DFT results

1. In$_{6}$N$_{2}$P$_{2}$SbAs (P1, triclinic): HSE06 (remark: doubtful: it includes the strain energy of another functional's geometry) formation energy referenced to the Cm phases of In$_{3}$NPAs and In$_{3}$NPSb 4.927 meV/atom